Computed values

1. LaRh2NiGa4 [R-3m], neutral Ga-on-Ni antisite, 32-atom cell: GGA-PBEsol density of states within about 0.4 eV of the Fermi level 0.501 states/eV per atom
2. CoHf<sub>12</sub>N<sub>4</sub>Zn<sub>11</sub> [R3m]: r²SCAN+SOC (remark: doubtful: the average over energy may be far from the value at the Fermi level itself, and can even change the other way) density of states within about 0.4 eV of the Fermi level 0.535 states/eV per atom
3. Hf<sub>2</sub>Pt<sub>9</sub>Ta [P4/mmm]: vdW-DF3-opt1 density of states within about 0.4 eV of the Fermi level 0.644 states/eV per atom
4. V2Pt2SSe7 [Pm]: rVV10 density of states within about 0.4 eV of the Fermi level 0.463 states/eV per atom, spin polarisation near the Fermi level 48.04 %, largest spin moment on one atom 1.012 μB
5. FeNb<sub>17</sub>S<sub>18</sub> [R3m]: HSE density of states within about 0.4 eV of the Fermi level 0.466 states/eV per atom
6. Ta2Sn3S2Se8 [P3m1], P substituting for S (next to 3 Ta), 1 in 6: r²SCAN+D3(BJ) density of states within about 0.4 eV of the Fermi level 0.293 states/eV per atom
7. Cu<sub>4</sub>In<sub>2</sub>MgTi [P4/mmm], Hf<sub>Ti</sub>, 1 of 4 replaced: AM05 density of states within about 0.4 eV of the Fermi level 0.341 states/eV per atom
8. mullite-type Bi<sub>2</sub>Fe<sub>4</sub>O<sub>9</sub>, Cl<sub>O</sub> (site 1 of 4), 1 of 18 replaced: GGA-PBEsol (remark: not the ground state) density of states within about 0.4 eV of the Fermi level 0.559 states/eV per atom, spin polarisation near the Fermi level -74.75 %, net spin moment of the cell 23 μB, largest spin moment on one atom 3.466 μB
9. Ge<sub>2</sub>NbSb<sub>2</sub>Zr [P4mm]: optB88-vdW density of states within about 0.4 eV of the Fermi level 0.315 states/eV per atom
10. YPtZnAl2 [I4mm], neutral H interstitial, 25-atom cell: r²SCAN+SOC density of states within about 0.4 eV of the Fermi level 0.431 states/eV per atom
11. Mg6Pd2Cu [P-3m1], Au substituting for Cu, 1 in 4: r²SCAN density of states within about 0.4 eV of the Fermi level 0.313 states/eV per atom
12. ordered Cs<sub>0.5</sub>K<sub>0.5</sub>PtO<sub>2</sub> [Pm], Ba<sub>Cs</sub>, 1 of 4 replaced: r²SCAN density of states within about 0.4 eV of the Fermi level 0.503 states/eV per atom
13. Bi<sub>4</sub>PdRh [P4/mmm]: BEEF-vdW density of states within about 0.4 eV of the Fermi level 0.477 states/eV per atom
14. Sr2Pt3AuGa4 [C222]: r²SCAN+SOC density of states within about 0.4 eV of the Fermi level 0.460 states/eV per atom
15. Co<sub>3</sub>GeNiSi [Pmn2<sub>1</sub>], neutral V<sub>Si</sub>, 24-atom simulation cell: LDA density of states within about 0.4 eV of the Fermi level 1.142 states/eV per atom, spin polarisation near the Fermi level -28.63 %, net spin moment of the cell 8.168 μB, largest spin moment on one atom 1.099 μB
16. Cr3Rh4 [C2/m]: r²SCAN density of states within about 0.4 eV of the Fermi level 1.143 states/eV per atom, shear modulus (Hill average) 115.7 GPa, Young's modulus (Hill average) 303.2 GPa, Poisson's ratio (Hill average) 0.310